Computed values

MgAlB4 (P6/mmm), Ag substituting for Mg, 1 in 4 / DFT-r2SCAN / substitutional energy: 2.24 eV
h-yttrium indium oxide, bismuth at the indium position, on 1 of 6 sublattice sites / DFT-r2SCAN / substitutional energy: 2.18 eV
HfAs (#160), zirconium at the hafnium position (site 2 of 2), on 1 of 14 sublattice sites / SOGGA / substitutional energy: -0.37 eV
BaLa2ZnO5 (#140), strontium at the barium position, on 1 of 4 sublattice sites / DFT-PBEsol / substitutional energy: 0.25 eV
LaZnC (#12), copper at the zinc position, on 1 of 8 sublattice sites / DFT-HSE06 (remark: doubtful: it includes the strain energy of another functional's geometry) / substitutional energy: 0.33 eV
V3AlC2 (P63/mmc), B substituting for C, 1 in 16 / r²SCAN+rVV10 / substitutional energy: 0.52 eV
Hf2TaS4Se2 (#2), chlorine at the selenium position, on 1 of 8 sublattice sites / PET-MAD-S 1.6 (machine-learned potential) (remark: doubtful: it includes the strain energy of another functional's geometry) / substitutional energy: -0.80 eV
Sc2Ir2O7 (#227), bismuth at the iridium position, on 1 of 8 sublattice sites / r²SCAN+rVV10 (remark: doubtful: it includes the strain energy of another functional's geometry) / substitutional energy: 0.05 eV
BaAl2S2Se2 (Cccm), P substituting for S, 1 in 8 / mBEEF (remark: doubtful: it includes the strain energy of another functional's geometry) / substitutional energy: 2.98 eV
Ti2Nb5Mo (I4/mmm), Ta substituting for Nb (14-fold site), 1 in 20 / DFT-HSE06 / substitutional energy: -0.03 eV
AgZnGa (P3m1), Al substituting for Ga, 1 in 9 / MACE-MPA-0 (machine-learned potential) / substitutional energy: 0.00 eV
ZnCdTe2 (R3m), Sb substituting for Zn, 1 in 7 / DFT-PBEsol / substitutional energy: 2.13 eV
Ni3CuAl4 (Pmmm), Ge substituting for Al (next to 8 Ni), 1 in 16 / DFT-PBEsol / substitutional energy: 0.99 eV
Ga5AlAs4Sb2 (#156), tellurium at the antimony position (next to 4 Ga), on 1 of 8 sublattice sites / BEEF-vdW (remark: doubtful: it includes the strain energy of another functional's geometry) / substitutional energy: -0.11 eV
Ir7Cu (#225), gold at the copper position, on 1 of 4 sublattice sites / r²SCAN+SOC / substitutional energy: 1.16 eV
ordered PtS0.25Se1.5Te0.25 (#1), arsenic at the sulfur position, on 1 of 4 sublattice sites / r²SCAN+rVV10 / substitutional energy: 0.38 eV
TiVCrMn (#99), iron at the manganese position, on 1 of 8 sublattice sites / PET-OMat-S (machine-learned potential) / substitutional energy: -0.14 eV
AgAlO2 (silver aluminate) (#194), sulfur at the oxygen position, on 1 of 16 sublattice sites / DFT-HSE06 (remark: doubtful: it includes the strain energy of another functional's geometry) / substitutional energy: 3.85 eV
IrSnSe4 (#12), chlorine at the selenium position (next to 1 Ir and 2 Sn), on 1 of 24 sublattice sites / optB88-vdW (remark: doubtful: it includes the strain energy of another functional's geometry) / substitutional energy: -1.39 eV
NbWMo6 (#123), manganese at the tungsten position, on 1 of 4 sublattice sites / DFT-r2SCAN (remark: doubtful: it includes the strain energy of another functional's geometry) / substitutional energy: 0.75 eV
W2Rh9Zn (#123), indium at the zinc position, on 1 of 4 sublattice sites / r²SCAN+D3(BJ)-ATM / substitutional energy: -0.27 eV
K2ZnGe2O6 (#20), indium at the zinc position, on 1 of 4 sublattice sites / MACE-MPA-0 (machine-learned potential) / substitutional energy: 0.24 eV
TaMo4 (#139), manganese at the molybdenum position (8-fold site), on 1 of 20 sublattice sites / r²SCAN+rVV10 / substitutional energy: 0.71 eV
rhombohedral molybdenum diboride, iron at the molybdenum position, on 1 of 8 sublattice sites / PET-OMat-S (machine-learned potential) / substitutional energy: 1.30 eV